pristine Mo(110) compared to a-SiO2 with a surface OH density of 4.1 per nm², initial uptake of bis(tert-butylimido)bis(dimethylamido)molybdenum after the inhibitor butanal (100 Pa; a layer with a one-molecule gap in each cell wherever it stays), at 10 Pa precursor / transition-state theory on r2SCAN+rVV10 (no better than guessing on published processes) (remark: this method missed its lab check on sticking probabilities; first steps on ideal surfaces, not a film's selectivity; one patch of a glass that a learned potential made; the slab has a lower form; this approach missed its lab check on selectivity; uptake on Mo(110) may be too low; uptake on SiO2 may be too high) / log10 of the uptake rate on Mo(110) over that on SiO2 (150 °C): -65.5 / log10 of the uptake rate on Mo(110) over that on SiO2 (250 °C): -55.1 / log10 of the uptake rate on Mo(110) over that on SiO2 (350 °C): -48.1